First-principles data

crystal, space group, theory, result
Cs₃Sb₂N₃O₉F₆, C2/c, r2SCAN shifted to the HSE06 gap, refractive index at 589 nm in a direction 28° from the a axis 1.62; nb(589 nm) 1.63; n(589 nm) at 27° from c 1.70
LiSrLa7Co2O16, P1, r2SCAN+U, Bader volume averaged over Li sites 2.7 Å^3; Bader volume averaged over Sr sites 16.2 Å^3; Bader volume averaged over La sites 17.7 Å^3; Bader volume averaged over Co sites 6.5 Å^3; Bader volume averaged over O sites 12.9 Å^3
Hg₂LiKBr₆, R-3, r2SCAN+rVV10, mean Bader charge on potassium atoms 0.84 e; mean Bader charge on lithium atoms 0.91 e; mean Bader charge on mercury atoms 0.71 e; mean Bader charge on bromine atoms -0.53 e
Pd₃CaSb₂, C2/m, r²SCAN, ε2 at 3 eV excluding the intraband (Drude) term 11; ε2 at 5 eV excluding the intraband (Drude) term 6.6
AlCo₈Ta₃, P3m1, r²SCAN, V/N 13 A^3/atom
SnCo₂Zr₂, P4/mbm, r²SCAN, bulk modulus K 132 GPa
In₃AgZr₁₂, P4/mmm, r²SCAN, Zr 4d PDOS per atom integrated over occupied states 3.1; occupied Zr 4d band centre relative to EF -1.36 eV; Ag 4d PDOS per atom integrated over occupied states 9.7; occupied Ag 4d band centre relative to EF -4.91 eV; In 5s PDOS per atom integrated over occupied states 1.1; occupied In 5s band centre relative to EF -6.26 eV
MgLaON, Pca2₁, r²SCAN, formation energy -2.2 eV/atom
ZrI₂Br, Ama2, r2SCAN+rVV10, DOS at EF with SOC 0.15 per eV per atom
PuK₃Rb₃Br₈, R-3m, r2SCAN+rVV10, formation energy -1.9 eV/atom
Sn₃NiLa, Pmn2₁, r²SCAN, La 5d PDOS per atom integrated over occupied states 2.3; occupied La 5d band centre relative to EF -2.81 eV; La 4f PDOS per atom integrated over occupied states 0.2; occupied La 4f band centre relative to EF -1.52 eV; Ni 3d PDOS per atom integrated over occupied states 8.9; occupied Ni 3d band centre relative to EF -2.36 eV
C₁₅H₁₄Br₂N₂O₃, P-1, r2SCAN+rVV10, me* at 4° from c 1.8 mₑ; electron effective mass me* at 9° to [1−10] 24 mₑ; electron effective mass me* at 13° to [110] 40 mₑ